DFT results

formula  symmetry  system  method  mean nearest-neighbour distance [Å]  shortest bond length from Ni to its first coordination sphere [Å]  longest Ni–neighbour distance in the first coordination sphere [Å]
PdNiSi$_2$  Pmn2$_1$  [010] axis strained by -4.5%, remaining dimensions unchanged  GGA-PBE  2.332  2.343  2.806